LAK on r2SCAN geometries predicts that an In atom (bonded to 5 O; 2.73 Å from the defect) at an O vacancy holding one H (charge +1; as H on metal; the missing O was bonded to 3 In and 1 Zn; nearest metals In at 2.1 Å, Zn at 2.4 Å, In at 2.6 Å, In at 2.7 Å and In at 3.0 Å) in amorphous In-Zn oxide (In:Zn = 2:1) (remark: such values missed their lab check, which had only other elements; a learned potential made the glass; includes a lasting rearrangement of the glass) has a ¹¹⁵In NMR quadrupolar coupling parameter C_Q of -352 MHz.

LAK on r2SCAN geometries gives an In atom (bonded to 6 O; 3.99 Å from the defect) at an O vacancy holding one H (charge +1; as H on metal; the missing O was bonded to 4 Zn; nearest metals Zn at 1.8 Å, Zn at 1.8 Å, Zn at 2.0 Å, Zn at 2.4 Å and Zn at 3.1 Å) in non-crystalline In-Zn oxide of metal composition In:Zn = 1:2 (remark: such values missed their lab check, which had only other elements; a learned potential made the glass) a ¹¹⁵In NMR quadrupolar coupling parameter C_Q of 171 MHz.

r2SCAN gives an In atom (bonded to 6 O; 3.41 Å from the defect) at an O vacancy holding two H (charge 0; as two H on metals; the missing O was bonded to 2 In and 2 Ga; nearest metals Ga at 2.2 Å, In at 2.3 Å, In at 2.4 Å, Ga at 2.5 Å and In at 3.4 Å) in amorphous In-Ga-Zn-O (In:Ga:Zn = 2:3:1) (remark: such values missed their lab check, which had only other elements; a learned potential made the glass) a ¹¹⁵In NMR quadrupolar coupling parameter C_Q of -188 MHz and an electric field gradient asymmetry parameter of 0.83.

HSE06 on r2SCAN geometries gives an In atom (bonded to 5 O at 2.05 to 2.19 Å) in non-crystalline In-Ga oxide of metal composition In:Ga = 1:2 (defect-free quenched configuration #3) (remark: such values missed their lab check, which had only other elements; a learned potential made the glass) a ¹¹⁵In NMR quadrupolar coupling parameter C_Q of 178 MHz.

HSE06 on r2SCAN geometries predicts that an In atom (bonded to 6 O; 4.00 Å from the defect) at an O vacancy with one H 3.7 Å away (charge -1; as H on metal; the missing O was bonded to 2 In and 1 Ga; the metals nearest to the vacant site are In at 2.0 Å, In at 2.0 Å, In at 3.4 Å, In at 3.4 Å and In at 3.5 Å) in amorphous In-Ga oxide (In:Ga = 3:1) (remark: such values missed their lab check, which had only other elements; a learned potential made the glass; metals trap two of the electrons, and in HSE06 such forms are almost never as stable as charge +1) has a ¹¹⁵In NMR quadrupolar coupling parameter C_Q of 209 MHz.

LAK on r2SCAN geometries predicts that an In atom (bonded to 5 O; to 6 O without the defect; 3.89 Å from the defect) at an O vacancy holding two H (charge +2; as one H on metal and a hydroxyl; the missing O was bonded to 2 In and 2 Ga; nearest metals Ga at 1.8 Å, Ga at 1.9 Å, In at 2.7 Å, In at 3.2 Å and Ga at 3.5 Å) in non-crystalline In-Ga oxide of metal composition In:Ga = 2:1 (remark: such values missed their lab check, which had only other elements; a learned potential made the glass; includes a lasting rearrangement of the glass) has a ¹¹⁵In NMR quadrupolar coupling parameter C_Q of 146 MHz.

r2SCAN predicts that an In atom (bonded to 5 O at 2.06 to 2.26 Å) in amorphous In-Ga-Zn-O (In:Ga:Zn = 3:1:1) (defect-free quenched configuration #5) (remark: such values missed their lab check, which had only other elements; a learned potential made the glass; the sign means little, as η is near 1) has a ¹¹⁵In NMR quadrupolar coupling parameter C_Q of -163 MHz and an electric field gradient asymmetry parameter of 0.97.

r2SCAN gives an In atom (bonded to 6 O; 3.68 Å from the defect) at an O vacancy (charge +2; the missing O was bonded to 4 In; nearest metals In at 2.2 Å, In at 2.4 Å, In at 2.5 Å, In at 2.7 Å and In at 3.6 Å) in amorphous In-Ga-Zn-O (In:Ga:Zn = 4:1:1) (remark: such values missed their lab check, which had only other elements; a learned potential made the glass) a ¹¹⁵In NMR quadrupolar coupling parameter C_Q of -87 MHz and an electric field gradient asymmetry parameter of 0.70.

HSE06 on r2SCAN geometries gives an In atom (bonded to 4 O at 2.02 to 2.08 Å) in amorphous In-Ga-Zn-O (In:Ga:Zn = 1:4:1) (defect-free quenched configuration #6) (remark: such values missed their lab check, which had only other elements; a learned potential made the glass) a ¹¹⁵In NMR quadrupolar coupling parameter C_Q of -188 MHz.

r2SCAN gives an In atom (bonded to 4 O; 3.52 Å from the defect) at interstitial H (charge -1; as a hydroxyl; nearest metals Zn at 2.6 Å, Zn at 2.7 Å, In at 2.7 Å, Ga at 3.0 Å and Zn at 3.2 Å) in amorphous In-Ga-Zn-O (In:Ga:Zn = 2:1:2) (remark: such values missed their lab check, which had only other elements; a learned potential made the glass; it may ionize in a larger cell; metals trap two of the electrons, and in HSE06 such forms are almost never as stable as charge +1; includes a lasting rearrangement of the glass) a ¹¹⁵In NMR quadrupolar coupling parameter C_Q of -327 MHz and an electric field gradient asymmetry parameter of 0.48.

HSE06 on r2SCAN geometries predicts that an In atom (bonded to 5 O; to 6 O without the defect; 2.77 Å from the defect) at interstitial H (charge -1; as a hydroxyl; nearest metals In at 2.6 Å, In at 2.7 Å, In at 2.7 Å, In at 2.8 Å and In at 2.9 Å) in am-In₂O₃ (remark: such values missed their lab check, which had only other elements; a learned potential made the glass; it may ionize in a larger cell; metals trap two of the electrons, and in HSE06 such forms are almost never as stable as charge +1; includes a lasting rearrangement of the glass) has a ¹¹⁵In NMR quadrupolar coupling parameter C_Q of -166 MHz.

r2SCAN gives an In atom (bonded to 5 O; 2.94 Å from the defect) at interstitial H (charge +1; as a hydroxyl; nearest metals Zn at 2.3 Å, Zn at 2.4 Å, Zn at 2.5 Å, Ga at 2.6 Å and In at 2.9 Å) in amorphous InGaZnO4 (cooled at 3 K/ps) (remark: such values missed their lab check, which had only other elements; a learned potential made the glass; includes a lasting rearrangement of the glass) a ¹¹⁵In NMR quadrupolar coupling parameter C_Q of 374 MHz and an electric field gradient asymmetry parameter of 0.51.

r2SCAN predicts that an In atom (bonded to 5 O; 3.86 Å from the defect) at an O vacancy holding two H (charge +2; as one H on metal and a hydroxyl; the missing O was bonded to 2 In and 1 Zn; nearest metals Zn at 1.8 Å, In at 2.2 Å, In at 2.5 Å, In at 3.4 Å and In at 3.4 Å) in amorphous In-Zn oxide (In:Zn = 5:1) (remark: such values missed their lab check, which had only other elements; a learned potential made the glass) has a ¹¹⁵In NMR quadrupolar coupling parameter C_Q of 205 MHz and an electric field gradient asymmetry parameter of 0.62.

LAK on r2SCAN geometries gives an In atom (bonded to 6 O; 2.65 Å from the defect) at interstitial H (charge -1; as H on metal; nearest metals In at 1.9 Å, In at 2.0 Å, In at 2.6 Å, In at 3.2 Å and In at 3.5 Å) in non-crystalline In-Zn oxide of metal composition In:Zn = 1:1 (remark: such values missed their lab check, which had only other elements; a learned potential made the glass; usually not the lowest form at this charge) a ¹¹⁵In NMR quadrupolar coupling parameter C_Q of -90 MHz.

r2SCAN gives an In atom (bonded to 5 O at 2.05 to 2.21 Å) in amorphous In-Ga-Zn-O (In:Ga:Zn = 2:1:3) (defect-free quenched configuration #7) (remark: such values missed their lab check, which had only other elements; a learned potential made the glass) a ¹¹⁵In NMR quadrupolar coupling parameter C_Q of 103 MHz and an electric field gradient asymmetry parameter of 0.33.

r2SCAN gives an In atom (bonded to 6 O at 2.05 to 2.65 Å) in amorphous In-Ga oxide (In:Ga = 1:5) (defect-free, quenched sample 5) (remark: such values missed their lab check, which had only other elements; a learned potential made the glass) a ¹¹⁵In NMR quadrupolar coupling parameter C_Q of 395 MHz and an electric field gradient asymmetry parameter of 0.20.